Computed values

α-quartz silicon(IV) oxide, N_O-N_O associate, charge +1, spin 1/2, about C1 symmetry, nucleus: O with 2 Si at 1.59 to 1.64 Å, 3.59 Å from the atom with the most spin
functional: r²SCAN on HSE06 geometries
remark: in a test radical the isotropic part was over 25% off the all-electron value
isotropic ¹⁷O hyperfine coupling a: -15.5 MHz
axial ¹⁷O hyperfine coupling b (A∥ = a + 2b): -2.34 MHz

monoclinic hafnium(IV) oxide in P2₁/c, No. 14, Bᵢ, charge -2, spin 1/2, about C1 symmetry, nucleus: O with 4 Hf at 2.12 to 2.27 Å, 2.64 Å from the atom with the most spin
functional: r²SCAN on HSE06 geometries
remark: this charge is never the stable one; in a test radical the isotropic part was over 25% off the all-electron value
isotropic ¹⁷O hyperfine coupling a: -46.2 MHz
axial ¹⁷O hyperfine coupling b (A∥ = a + 2b): -9.19 MHz